{"compound": "TaV", "space_group": "P4/mmm", "system": "3 + 3 superlattice", "method": "hybrid DFT (HSE06)", "N(E) within ~0.4 eV of E_F [states/eV per atom]": 1.110}
{"compound": "ordered Mg0.25Cd0.75Se0.25Te0.75", "space_group": "P3m1", "system": "uniaxial strain ∥ [11-20]: -0.75%", "method": "hybrid DFT (HSE06)", "volume [Å3/atom]": 33.2}
{"compound": "WNi3Ga2", "space_group": "P4/mmm", "method": "WC+SOC", "N(E) within ~0.2 eV of E_F [states/eV per atom]": 0.615}
{"compound": "Ta2Ti3Mn", "space_group": "R-3m", "method": "DFT (PBEsol)", "remark": "without LO-TO splitting", "highest-frequency Γ mode without LO–TO splitting [cm⁻¹]": 373}